According to RPBE//r2SCAN+rVV10, the reaction O-H* + GeCl4 + MeNH2 → O-GeCl3* + MeNH2·HCl (first ligand exchange) on (101) face of α-cristobalite (SiO$_{2}$) bearing 4.9 single silanols (≡Si–OH) per square nanometre (1.63 nm² cell) (remark: not checked against measurements) has an E$_{ads}$ of both molecules co-adsorbed before reaction, negative when bound of -0.12 eV, a reaction energy with reactants and products at infinite separation of 0.00 eV, an overall reaction energy at the most favourable site found (isolated reactants → isolated products) of 0.06 eV, a reaction energy ΔE$_{r}$ before product desorption, referenced to the separated reactants of -0.31 eV and an energy of desorption of the volatile reaction product of 0.32 eV.
According to r2SCAN+rVV10, the band of the antisymmetric C-H stretch of CH3 bonded to Si (6 modes per cell) at the reacting site after the step N-H* + SiMe3(NMe2) → N-SiMe3* + HNMe2 on aminated monoclinic HfO2(001), with 3.8 bridging NH2 and 3.8 bridging OH per nm² (1.1 nm² cell) (remark: such values missed their lab check in r2SCAN+rVV10; the product may have lower forms) has a lowest harmonic frequency in the band of 3074 cm^-1 and a harmonic wave number of the uppermost mode in the band of 3103 cm^-1.
At the binary-encounter-Bethe (BEB) theory on G0W0 levels//ωB97X-D3(BJ) level, gaseous AlF(NH2) (name: amidofluoroaluminium) (remark: this method missed its lab check) shows a peak total electron-impact ionisation cross-section of 6.79 Å².
At the DFT-HSE06 level, the Be–In complex (Be$_{Ga}$–In$_{Ga}$) in beta-gallium sesquioxide (charge 0, spin 1/2, on the Ga site with 4 O at a mean 1.84 Å and the Ga site with 6 O at a mean 2.00 Å, about C1 symmetry, nucleus: In with 6 O at 2.06 to 2.22 Å, part of the defect, 2.22 Å from the atom with the most spin) shows a C$_{Q}$(¹¹⁵In) of 195 MHz, an asymmetry parameter η of 0.08, a local spin population from Voronoi analysis of -0.004 electrons, a l = 0 projected spin population in the atom's PAW sphere of -0.003 electrons and a p-orbital spin population in the atom's PAW sphere of -0.005 electrons.
According to harmonic transition-state theory on optB88-vdW//rev-vdW-DF2, the elementary step Ru(acac)2(CO)$_{2}$* → Ru(acac)2(CO)* + CO* on Ru(0001) with 23.9 B nm⁻² preadsorbed (1.59 nm² cell, acac: acetylacetonate) (remark: the same calculation in rev-vdW-DF2 missed its lab check on clean surfaces' barriers; the surface itself rearranges; the barrier may be too high, as the path starts above the reactants' lowest state; the saddle has no imaginary mode on a rigid slab; the search may have missed a lower arrangement of the layer; may be too fast, as any rise to the separated fragments isn't counted) has a 200 °C forward rate constant, log10(k/s⁻¹) of 1.2, a 300 °C forward rate constant, log10(k/s⁻¹) of 3.3 and a 400 °C forward rate constant, log10(k/s⁻¹) of 4.8.
At the HSE06-D3(BJ)//r2SCAN+rVV10 level, the etch step (*Si)3Si• + IF5(g) → (*Si)3SiF + IF4(g) (the dangling bond taking F from IF5) on H-Si(111) surface with each top Si atom singly terminated (1.15 nm² cell) (remark: this method missed its lab check on barriers; semilocal DFT tends to lower or remove radicals' barriers) shows an activation energy from the adsorbed state of 0.27 eV and a transition-state energy relative to the separated reactants of -0.15 eV.
According to ωB97M-V//r2SCAN+rVV10, aniline adsorbed on hydroxylated α-Al2O3(1-102), with 4.1 terminal OH and 4.1 bridging OH per nm² (coverage 0.82 per nm², intact) (remark: not checked against measurements) has an energy of adsorption, negative when adsorption is favorable of -2.13 eV.
According to DFT-r2SCAN, Ia-3 In$_{2}$O$_{3}$ with 9.5×10²⁰ Br atoms/cm³ occupying 2.08% of the O positions (periodic array of neutral dopants, at the undoped r2SCAN lattice, no spin-orbit coupling) (remark: the same calculation in HSE06 missed its lab check) has a calculated band-gap change ΔE$_{g}$ for jellium electron doping of the pure host to the same carrier concentration of -0.020 eV, an upward shift of the absorption onset energy (pristine host, same electron density, uniform neutralising background) of 1.206 eV, an electron optical mass in the jellium-doped pure host at equal carrier density of 0.388 m0 and an unscreened Drude plasma energy with the dopants replaced by jellium at the same free-electron density of 1.84 eV.